Computed values

When substitutional N at the O site in a-InGaZnO with In:Ga:Zn = 5:1:6 (O position, pre-defect bond distances (Å): 2.03 (In), 2.05 (Zn), 2.09 (In), 2.44 (Zn), EC − EF = 0, ref. ½N2 and ½O2) is calculated with HISS (remark: a learned potential made the glass; not checked against measurements, and a related check on crystals missed; a single hole may be bound too weakly; one site in one model), the energy of formation for charge state 0 is 5.02 eV.